Calculated properties

Crystal  Symmetry  Case  Theory  Remark  Result
Fe2Ni8Ge  C2/m, monoclinic  -  r2SCAN+SOC  -  orbital moments (spins along b, Fe) 0.053 μB; orbital moments (spins along [−0.43 0 1], Fe) 0.054 μB
BaV3O8  P21/m  at 300 K  r2SCAN+U  -  median lifetime (heat carriers along the best direction) 0.68 ps
CsRhF6  R-3, rhombohedral  -  r2SCAN+SOC  -  magnetic anisotropy constant 1.35 MJ/m³; magnetic anisotropy energy 1.2 meV per magnetic atom
NH4Te2  I-42m, tetragonal  -  r2SCAN+rVV10  -  daylight through a 10 nm film 66 %
Mg8RhAu2  C2/m, monoclinic  -  r2SCAN meta-GGA  -  field gradient Vzz (Au) 12.3 ×10²¹ V/m²; field gradient's asymmetry (Au) 0.64; quadrupole coupling size (Au) 162 MHz; highest NQR line (Au) 86.7 MHz
CuAuSb3  P-6c2, hexagonal  -  r2SCAN meta-GGA  -  field gradient Vzz (Au) -13.9 ×10²¹ V/m²; field gradient's asymmetry (Au) 0.00
Sr3Au2Sb2  C2/m  197Au Mössbauer spectrum  r2SCAN+rVV10  -  quadrupole splitting (Au) 4.06 mm/s; field gradient Vzz (Au) 38.0 ×10²¹ V/m²; field gradient's asymmetry (Au) 0.22
CaLa2Co  R3m, rhombohedral  -  r2SCAN meta-GGA  -  volume 34.4 Å³ per atom
P42/mnm MgF2(100) on Pm-3m RuAl(100)  -  -  r2SCAN+rVV10  an idealized interface; this method failed its lab check  inverse interface capacitance with relaxed ions -6.3 m²/F; added equivalent oxide thickness with relaxed ions -2.2 Å
Sr6IrAu2  Pnnm, orthorhombic  -  r2SCAN meta-GGA  -  quadrupole coupling size (Au) 53.2 MHz; highest NQR line (Au) 26.8 MHz
Zn3(AsO4)2  P21/c  Co on Zn's site, site 2a at 0 0 0  r2SCAN with HSE06 band edges  further charges may be stable  classical barrier to nonradiative capture (electron capture at charge +1) 0.98 eV
ZrAu2Zn6  C2/m, monoclinic  197Au Mössbauer parameters  r2SCAN meta-GGA  -  quadrupole splitting (Au) 1.54 mm/s; field gradient Vzz (Au) 13.2 ×10²¹ V/m²; field gradient's asymmetry (Au) 0.79
SrLaFeTiO6  F-43m, cubic  -  r2SCAN+SOC  -  orbital moments (spins along [1 −1 1], Fe) 0.015 μB; orbital moments (spins along [110], Fe) 0.015 μB
C6H10N3O6PZn  P-1, triclinic  electron carriers  r2SCAN+SOC  The electrons are so heavy that they may hop rather than move in bands, which the calculation assumes  highest power factor over relaxation time (300 K) 4.1 ×10¹⁰ W/(m K² s); highest power factor over relaxation time (600 K) 4.1 ×10¹⁰ W/(m K² s); highest power factor over relaxation time (900 K) 4.0 ×10¹⁰ W/(m K² s)
PtAu2Zn3  C2/c, monoclinic  -  r2SCAN meta-GGA  -  field gradient Vzz (Pt) -11.7 ×10²¹ V/m²; field gradient's asymmetry (Pt) 0.10; field gradient Vzz (Au) -15.1 ×10²¹ V/m²; field gradient's asymmetry (Au) 0.26; quadrupole coupling size (Au) 200 MHz; highest NQR line (Au) 101 MHz
Mg2HgTe3  Cc  -  r2SCAN+rVV10  -  field gradient Vzz (Hg) 0.81 ×10²¹ V/m²; field gradient's asymmetry (Hg) 0.65; quadrupole coupling size (Hg) 7.59 MHz; highest NQR line (Hg) 4.05 MHz